polar orthorhombic (Pca21) Hf0.5Zr0.5O2 with N on 3.12% of the anion sites and compensating vacancies on 1.56% of the O sites, (111) film at +2% biaxial strain, one quasi-random Hf16Zr16O61N2 cell by GGA-PBEsol (remark: not checked against measurements) -> a 5.293 Å, lattice constant b 5.078 Å, lattice parameter c 5.101 Å
gaseous PO2H, name: hydridodioxophosphorus by binary-encounter-Bethe (BEB) theory on G0W0 levels//ωB97X-D3(BJ) (remark: not checked against measurements) -> Maxwellian-averaged ionization rate coefficient at an electron temperature of 2 eV 4.1e-17 m³/s, Maxwellian-averaged ionization rate coefficient at an electron temperature of 3 eV 5.3e-16 m³/s, Maxwellian-averaged ionization rate coefficient at an electron temperature of 5 eV 4.9e-15 m³/s, Maxwellian-averaged ionization rate coefficient at an electron temperature of 10 eV 3.2e-14 m³/s